formula; symmetry; case; lab value; functional; remark; surface formation energy [J/m2]
(110) Y2PdGa surface; P4/mmm, #123; d_slab = 12.4 Å; -; r2SCAN; -; 1.14
InBiSe2; R3m; (11-20) surface, 6.3 Å film; -; PET-OMat-S (machine-learned potential); -; 0.31
(010) CsO3 surface; P21/c, #14; d_slab = 9.0 Å; -; HSE06; doubtful: it includes the strain energy of another functional's geometry; 0.07
(001) B19 WIr surface; -; d_slab = 19.2 Å; -; LDA (VWN); doubtful: it includes the strain energy of another functional's geometry; 2.98
Ba2IrPdIn4; Amm2; (110) surface, 9.8 Å film; -; PBEsol; -; 0.99
(110) MgSO4 surface; I41/amd, #141; d_slab = 11.6 Å; -; SevenNet-0+D3(BJ) (machine-learned potential); -; 0.71
(010) Fe5PtPdNi3 surface; Amm2, #38; d_slab = 7.2 Å; -; PBEsol; -; 2.59
(001) Ta surface; Im-3m, #229; d_slab = 11.5 Å; Ta (bcc, Im-3m): mean surface energy 2.8 J/m²; WC; doubtful: it includes the strain energy of another functional's geometry; 2.77
La2IrPd; P21/m; (010) surface, 4.4 Å film; -; r2SCAN; doubtful: it includes the strain energy of another functional's geometry; 0.88
(100) ordered Ga0.5Al0.5Sb surface; Pca21, #29; d_slab = 15.0 Å; -; PBEsol; -; 0.47
MgNb2Ir3; P4/mmm; (110) surface, 6.2 Å film; -; HSE06; doubtful: it includes the strain energy of another functional's geometry; 2.36
(001) RbZnI3 surface; C2/m, #12; d_slab = 11.7 Å; -; SevenNet-0+D3(BJ) (machine-learned potential); -; 0.12
(101) Y2Pd2Al surface; P4/mbm, #127; d_slab = 11.7 Å; -; r2SCAN; -; 1.30
Hf2S3; C2/m; (010) surface, 5.3 Å film; -; WC; doubtful: it includes the strain energy of another functional's geometry; 0.78
(11-20) SrGaSi surface; P-6m2, #187; d_slab = 16.6 Å; -; PBEsol; -; 0.90
(10-10) InN surface; -; d_slab = 9.2 Å; -; r2SCAN; -; 1.42
(001) ZrPdGe surface; Pnma, #62; d_slab = 11.5 Å; -; r2SCAN; -; 2.24
(001) FeCoNi3 surface; Cmcm, #63; d_slab = 3.5 Å; -; r2SCAN; -; 2.53
(001) Mg3Zr4 surface; I4/mmm, #139; d_slab = 16.9 Å; -; r2SCAN; -; 0.96
(100) Ir2Si surface; Pnma, #62; d_slab = 10.5 Å; -; HSEsol; doubtful: it includes the strain energy of another functional's geometry; 2.99
(110) MgSc5Ni4 surface; P4/mmm, #123; d_slab = 8.9 Å; -; MACE-MPA-0 (machine-learned potential); -; 1.05
Mg2Ir2Al; Immm; (100) surface, 3.9 Å film; -; optPBE-vdW; -; 1.76
(10-11) hexagonal Y2O3 surface; P-3m1, #164; d_slab = 11.1 Å; Y2O3 (cubic, Ia-3): mean surface energy 1.66 J/m² (surface enthalpy); PBEsol; -; 1.97
(010) NbRh surface; P21/m, #11; d_slab = 6.8 Å; -; optPBE-vdW; doubtful: it includes the strain energy of another functional's geometry; 2.39
Mn2HfWO8; Cmmm; (010) surface, 7.0 Å film; -; HSEsol; "not the ground state; doubtful: it includes the strain energy of another functional's geometry"; 0.25
Pd2Cu2Sn; C2/m; (110) surface, 10.1 Å film; -; r2SCAN+SOC; doubtful: it includes the strain energy of another functional's geometry; 1.47
(110) MoRu3Si2 surface; P4/mmm, #123; d_slab = 8.1 Å; -; MS1; doubtful: it includes the strain energy of another functional's geometry; 2.48
(001) Pt2Cu surface; I4/mmm, #139; d_slab = 22.3 Å; -; HSE06; doubtful: it includes the strain energy of another functional's geometry; 1.97
(101) YCu4Zn2 surface; I4/mmm, #139; d_slab = 7.8 Å; -; HISS; doubtful: it includes the strain energy of another functional's geometry; 1.48
(100) ZrNbGa surface; I4/mmm, #139; d_slab = 5.7 Å; -; HSE12s; doubtful: it includes the strain energy of another functional's geometry; 2.37
(110) Fe2PtPd surface; P4/mmm, #123; d_slab = 7.6 Å; -; PET-OMat-S (machine-learned potential); -; 2.02
(10-11) CaZrO3 surface; R-3, #148; d_slab = 9.2 Å; -; rigid-ion Morse (force field); -; 1.86